formula  symmetry  method  result
Cs3CoI5  I4/mcm  DFT (PBE)  ΔHf -1.09 eV atom⁻¹
MnO(OH)2  Cc  r²SCAN+U  ΔHf -1.39 eV atom⁻¹
YAu2Si2  I4/mmm  DFT (r2SCAN)  modulus of elasticity in shear 48.8 GPa; E 130 GPa
ordered Na0.25Li0.75Cl  R-3m  HSEsol  average volume per atom 17.4 Å^3/atom